DFT results

Calculations on Sr2TaSbO6 (space group C2/m) with HSE06 yield a calculated least direct gap of 2.55 eV.
With r²SCAN+rVV10, we obtain for orthorhombic CuTe (no spin) a density of 6.99 g/cm³, a cohesive energy of 3.39 eV/atom and a states at Fermi level of 0.355 per eV per atom. Experimentally, CuTe (Pmmn) has a cohesive energy of 578 kJ/mol (heats of formation). Experimentally, CuTe (orthorhombic, Pmmn) has a density of 7.09 g/cm³ (298 K).
Calculations on TiNF (space group Pmmn) with HSE06 yield a calculated band gap of 1.7 eV.
With r2SCAN, we obtain for SnF4 (space group R3m) a magnetic moment of 0.0 μB/atom.
Calculations on CsUO3Cl (space group P21/m) with r2SCAN yield a density of 5.43 g/cm³, an energy above competing phases of -28 meV/atom and a cohesive energy of 5.60 eV/atom.
Calculations on Cu3NiS8 (space group R-3) with r2SCAN yield a width of the hyperbolic range of photon energy of 0.00 eV, a chroma C* of 20, a lightness L* of 49, a redness a* of 4, a yellowness b* of -19 and a least plasma energy over polarisations of 3.80 eV.
Calculations on KBa4Nb3S12 (space group P-1) with r²SCAN+rVV10 yield a volume of 31 Å³/atom.
Calculations on Li4PdF2 (space group P3m1) with r2SCAN yield a volume of 11 Å³/atom.
With r2SCAN, we obtain for HfVH3 (space group P4/nmm) a volume of 8 Å³/atom.
With r2SCAN, we obtain for CsInO2 (space group I-42d) a density of 5.51 g/cm³.
Calculations on LiF (space group P63/mmc) with r²SCAN, of the electrons alone, at long wavelengths yield a refractive index of 1.365 and a birefringence of 0.004. In experiments on LiF (Fm-3m), the refractive index is 1.39 (average index).
Calculations on Ho2Si2O7 (space group P21/c) (temperature: 300, mass of: Si, mass: 72.6) with Boltzmann equation in PET-OMat, on a structure that the potential relaxed and DFT didn't, with Si's mass set to 72.6 yield a share of the lattice thermal conductivity that is tunnelling between modes at 300 K by the Boltzmann equation in a learned potential, with one element's mass changed of 15 %, a share of the heat-carrying phonons' scattering that is by four-phonon collisions at 300 K by the Boltzmann equation in a learned potential, with one element's mass changed of 3 % and a free path beyond which half of the heat is carried at 300 K by the Boltzmann equation in a learned potential, with one element's mass changed of 21.7 nm.